| formula | symmetry | functional | result |
|---|---|---|---|
| Mg3Pt3CuZn2 | P-62m | r²SCAN | states at the Fermi level per eV per atom of its element (Pt 5d) 0.17; states at the Fermi level per eV per atom of its element (Cu 3d) 0.054; states at the Fermi level per eV per atom of its element (Zn 3d) 0.006 |
| monoclinic Cu₂Ga₂Pd | C2/m | r²SCAN | states at the Fermi level per eV per atom of its element (Pd 4d) 0.15; states at the Fermi level per eV per atom of its element (Cu 3d) 0.086; states at the Fermi level per eV per atom of its element (Ga 4s) 0.061; states at the Fermi level per eV per atom of its element (Ga 4p) 0.31 |
| tetragonal AlAu₂MgSc₂Zn₂ | P4̄m2 | r²SCAN | states at the Fermi level per eV per atom of its element (Sc 3d) 0.49; states at the Fermi level per eV per atom of its element (Au 5d) 0.056; states at the Fermi level per eV per atom of its element (Zn 3d) 0.006; states at the Fermi level per eV per atom of its element (Al 3p) 0.21 |
| monoclinic As₃BiLa₆Sb₂ | C2/m | r²SCAN+rVV10 | states at the Fermi level per eV per atom of its element (As 4s) 0.00; states at the Fermi level per eV per atom of its element (As 4p) 0.037 |
| tetragonal Mg₅Si₃ | P4/ncc | r²SCAN | states at the Fermi level per eV per atom of its element (Si 3p) 0.41 |
| triclinic CEu₂O₇V | P1̄ | r²SCAN | states at the Fermi level per eV per atom of its element (Eu 5d) 0.024; states at the Fermi level per eV per atom of its element (Eu 4f) 4.90; states at the Fermi level per eV per atom of its element (V 3d) 0.055; states at the Fermi level per eV per atom of its element (C 2p) 0.009; states at the Fermi level per eV per atom of its element (O 2p) 0.042 |
| hexagonal BaPt₂ | P6/mmm | r²SCAN | states at the Fermi level per eV per atom of its element (Ba 5d) 0.019; states at the Fermi level per eV per atom of its element (Pt 5d) 0.10 |
| hexagonal La₂₃Mg₄Rh₇ | P6₃mc | r²SCAN | states at the Fermi level per eV per atom of its element (La 5d) 1.11; states at the Fermi level per eV per atom of its element (La 4f) 0.096; states at the Fermi level per eV per atom of its element (Rh 4d) 0.23 |
| RhBe | Pm-3m | r²SCAN | states at the Fermi level per eV per atom of its element (Rh 4d) 1.02 |
| L12 Pd₃V | - | r²SCAN | states at the Fermi level per eV per atom of its element (V 3d) 2.15; states at the Fermi level per eV per atom of its element (Pd 4d) 0.42 |
| tetragonal GaPt₅Ti | P4/mmm | r²SCAN | states at the Fermi level per eV per atom of its element (Ti 3d) 0.20; states at the Fermi level per eV per atom of its element (Pt 5d) 0.35; states at the Fermi level per eV per atom of its element (Ga 4s) 0.018; states at the Fermi level per eV per atom of its element (Ga 4p) 0.11 |
| orthorhombic Ga₄PdPtY₂ | Amm2 | r²SCAN | states at the Fermi level per eV per atom of its element (Y 4d) 0.61; states at the Fermi level per eV per atom of its element (Pd 4d) 0.16; states at the Fermi level per eV per atom of its element (Pt 5d) 0.20; states at the Fermi level per eV per atom of its element (Ga 4s) 0.027; states at the Fermi level per eV per atom of its element (Ga 4p) 0.26 |
| orthorhombic Ag₃Sb | Pmmn | r²SCAN | states at the Fermi level per eV per atom of its element (Ag 4d) 0.036; states at the Fermi level per eV per atom of its element (Sb 5s) 0.039; states at the Fermi level per eV per atom of its element (Sb 5p) 0.41 |
| ZrTi3V8 | Cm | r²SCAN | states at the Fermi level per eV per atom of its element (Zr 4d) 1.31; states at the Fermi level per eV per atom of its element (Ti 3d) 1.83; states at the Fermi level per eV per atom of its element (V 3d) 1.16 |
| Mn2FeB2 | P4/mbm | r²SCAN | states at the Fermi level per eV per atom of its element (Mn 3d) 0.68; states at the Fermi level per eV per atom of its element (Fe 3d) 0.62; states at the Fermi level per eV per atom of its element (B 2p) 0.23 |
| orthorhombic CoGaZn | Pmmm | r²SCAN | states at the Fermi level per eV per atom of its element (Co 3d) 0.46; states at the Fermi level per eV per atom of its element (Zn 3d) 0.015; states at the Fermi level per eV per atom of its element (Ga 4s) 0.008; states at the Fermi level per eV per atom of its element (Ga 4p) 0.12 |